{"compound": "HfSrSiO5", "space_group": "C2/c, No. 15", "method": "HSE", "calculated direct gap Eg^dir [eV]": 6.52, "calculated Eg^SOC [eV]": 6.45, "calculated direct band gap with SOC [eV]": 6.50}
{"compound": "AuK3Se2", "space_group": "R-3c, No. 167", "method": "r²SCAN+rVV10", "EFG Vzz (K) [×10²¹ V/m²]": 1.33, "quadrupole asymmetry parameter for potassium": 0.35, "K quadrupolar coupling constant CQ (absolute value) [MHz]": 1.93, "highest NQR transition frequency for K [MHz]": 0.987, "EFG Vzz (Se) [×10²¹ V/m²]": 23.3, "quadrupole asymmetry parameter for selenium": 0.00}
{"compound": "CsPmSe2O8", "space_group": "P-3, No. 147", "method": "r²SCAN shifted to the HSE06 gap", "n(0)": 1.61, "high-frequency relative permittivity": 2.59, "index of refraction n for 589 nm light": 1.63, "optical anisotropy Δn in the long-wavelength limit": 0.025, "refractive-index anisotropy at 589 nm": 0.026, "V-number": 54}
{"compound": "NpZn2Ba3O9", "space_group": "P-3m1, No. 164", "system": "237Np Mössbauer spectrum", "method": "r²SCAN", "isomer shift at Np nuclei (NpAl2 standard) [mm/s]": -81}